Calculated properties

When the SiH2Cl–H bond-breaking step SiH3Cl* → SiH2Cl* + H* on Si-terminated t-MoSi2(112) with 4.0 N(CH3)2 nm⁻² preadsorbed (A = 1.24 nm²) is calculated with RPBE//rev-vdW-DF2 (remark: it binds differently on the clean surface), the transition-state destabilization relative to the clean surface, both energies referenced to the gas (positive = less stable) is 1.09 eV. When gaseous GaH(OMe) (name: hydrido(methoxo)gallium) is calculated with binary-encounter-Bethe (BEB) theory on G0W0 levels//ωB97X-D3(BJ) (remark: not checked against measurements), the electron kinetic energy at the ionisation cross-section peak (E_peak) is 78 eV.